We ran DFT (PBEsol) on CoTeS2 (R-3m) and found that its D(E) averaged from about 0.4 eV below to about 0.4 eV above EF is 0.472 states/eV per atom.
When a neutral N monovacancy (next to 6 Nb) in Ta3Nb2N5 (P-6m2) (40-site supercell) is calculated with r²SCAN+SOC, the D(E) averaged from about 0.4 eV below to about 0.4 eV above EF is 0.183 states/eV per atom.
When hexagonal zirconium monoxide is calculated with SCAN+rVV10, the D(E) averaged from about 0.4 eV below to about 0.4 eV above EF is 0.053 states/eV per atom.
We ran hybrid DFT (HSE06) on a neutral Zr monovacancy in Zr2AuAg (P4/mmm) (32-site supercell) and found that its D(E) averaged from about 0.4 eV below to about 0.4 eV above EF is 0.873 states/eV per atom.
We ran DFT (PBEsol) on a Si-for-Ga substitution in AuGa (Pnma) (x_Si = 25%) and found that its D(E) averaged from about 0.4 eV below to about 0.4 eV above EF is 0.270 states/eV per atom.
We ran DFT (LDA) on Ni substituting for Ru in B2 TiRu (Pm-3m) (1 in 16) and found that its D(E) averaged from about 0.4 eV below to about 0.4 eV above EF is 0.432 states/eV per atom.
When CaScNi2Al4 (Amm2) is calculated with HSE12, the D(E) averaged from about 0.4 eV below to about 0.4 eV above EF is 0.341 states/eV per atom.
When Sc3Ru2Cu (P4/mmm) is calculated with r²SCAN+rVV10+SOC, the D(E) averaged from about 0.4 eV below to about 0.4 eV above EF is 0.522 states/eV per atom.
When a Ga-for-Ta substitution in Ta2Co (I4/mcm) (on 1 of 16 sublattice sites) is calculated with r²SCAN+rVV10, the D(E) averaged from about 0.4 eV below to about 0.4 eV above EF is 0.860 states/eV per atom.
We ran hybrid DFT (HSE06) on neutral Li at an interstitial site in In6As5Sb (P-1) (24-site supercell) and found that its D(E) averaged from about 0.4 eV below to about 0.4 eV above EF is 0.349 states/eV per atom.
When neutral Ag on the Cu site (site 3 of 3) in Ag2Cu3NiSn2 (Pm) (32-site supercell) is calculated with DFT (PBEsol), the D(E) averaged from about 0.4 eV below to about 0.4 eV above EF is 0.364 states/eV per atom.
When neutral Ta on the Nb site in Ta4Nb2C3 (P31m) (27-site supercell) is calculated with optPBE-vdW, the D(E) averaged from about 0.4 eV below to about 0.4 eV above EF is 0.320 states/eV per atom.
We ran hybrid DFT (HSE06) on Sn4Sb3Te (Cmmm) and found that its D(E) averaged from about 0.4 eV below to about 0.4 eV above EF is 0.415 states/eV per atom.
When a Mn-for-Mg substitution in B2 MgTb (x_Mn = 25%) is calculated with DFT (PBEsol) (remark: doubtful), the D(E) averaged from about 0.4 eV below to about 0.4 eV above EF is 3.792 states/eV per atom.
We ran hybrid DFT (HSE06) on an Ag-for-Zn substitution in Y2ZnAl (Fm-3m) (on 1 of 8 sublattice sites) and found that its D(E) averaged from about 0.4 eV below to about 0.4 eV above EF is 0.486 states/eV per atom.
When Hf substituting for Ta in TaMn2Ge (P4/mmm) (1 in 8) is calculated with DFT (r2SCAN), the D(E) averaged from about 0.4 eV below to about 0.4 eV above EF is 0.451 states/eV per atom, the net spin magnetic moment per cell is 8.791 μ_B and the largest on-site spin moment is 0.756 μ_B.